Simulation summary

When Mg3In (I4/mmm) is calculated with DFT-r2SCAN, the atomic volume is 22.2 Å^3/atom.
When NiZr₅Sb₉ (P4/n) is calculated with DFT-r2SCAN, the atomic volume is 23.1 Å^3/atom.